* hexagonal BeO (10-10)/hexagonal SrAgP (10-10) heterointerface: r²SCAN+rVV10 with HSE06 band edges valence band offset E$_v$(BeO) − E$_v$(SrAgP) -5.19 eV, conduction band offset E$_c$(BeO) − E$_c$(SrAgP) 3.46 eV
* α-GaGeTe (0001)/orthorhombic La$_2$TiO$_5$ (001) heterointerface: r²SCAN+rVV10 with HSE06 band edges valence band offset E$_v$(GaGeTe) − E$_v$(La$_2$TiO$_5$) 1.77 eV, conduction band offset E$_c$(GaGeTe) − E$_c$(La$_2$TiO$_5$) -2.52 eV
* orthorhombic Sb$_2$S$_3$ (100)/orthorhombic Ge$_2$ON$_2$ (110) heterointerface: r²SCAN+rVV10 with HSE06 band edges valence band offset E$_v$(Sb$_2$S$_3$) − E$_v$(Ge$_2$ON$_2$) 1.94 eV, conduction band offset E$_c$(Sb$_2$S$_3$) − E$_c$(Ge$_2$ON$_2$) -0.74 eV
* cubic ZrO$_2$ (110)/orthorhombic MoO$_3$ (100) heterointerface: r²SCAN+rVV10 with HSE06 band edges valence band offset E$_v$(ZrO$_2$) − E$_v$(MoO$_3$) 2.16 eV, conduction band offset E$_c$(ZrO$_2$) − E$_c$(MoO$_3$) 3.95 eV